Simulation summary

Q: What does DFT-r2SCAN give for Sc3CoIn2 [No. 123] (+2.4% equibiaxial strain in (110), other strain components zero)?
A: The lowest optical phonon at the zone centre (negative if imaginary) is 70.15 cm⁻¹.

Q: What does DFT-PBEsol give for Ta2WNb2C5 [No. 156] (remark: doubtful)?
A: The resistivity from phonons at 300 K (along c) is 141.9 μΩ cm.

Q: What does DFT (LDA) give for InAuSn [No. 139]?
A: The lowest optical phonon at the zone centre (negative if imaginary) is 28.77 cm⁻¹.

Task: estimate the vdW-DF-cx result for TaNbW2C2 [No. 6].
Answer: calculated band gap 0.00 eV

Q: What does DFT-r2SCAN give for Au2Sn [No. 36]?
A: The density of states within about 0.2 eV of the Fermi level is 0.341 states/eV per atom, the Drude plasma energy (mean over directions) is 6.067 eV and the resistivity times mean free path, ρλ (mean over directions) is 12.73 10⁻¹⁶ Ω m².

Task: estimate the PET-OMat-S (machine-learned potential) result for TiVMo2O6 [No. 146] (under biaxial strain of +2.4% in the (0001) plane) (remark: without LO-TO splitting).
Answer: highest zone-center phonon 596 cm⁻¹

Task: estimate the DFT (LDA) result for AlBP2 [P3m1] (at 2.5 GPa).
Answer: calculated band gap 0.42 eV

Q: What does DFT-HSE06 give for SrAgCuGe2 [No. 119]?
A: The lowest optical phonon at the zone centre (negative if imaginary) is 61.52 cm⁻¹.

Q: What does vdW-DF-cx give for Mo3TeS8 [No. 166] (remark: doubtful: it includes the strain energy of another functional's geometry)?
A: The formation energy is -0.49 eV per atom.

Task: estimate the DFT-PBEsol result for ZrTaSi2 [Pmc21].
Answer: volume 16.0 Å³ per atom

Q: What does optB88-vdW give for RhCu3 [I4/mmm]?
A: The volume is 12.6 Å³ per atom.

Task: estimate the DFT-HSE06 result for Ti5Nb3 [No. 123] (remark: doubtful: it includes the strain energy of another functional's geometry).
Answer: formation energy 0.13 eV per atom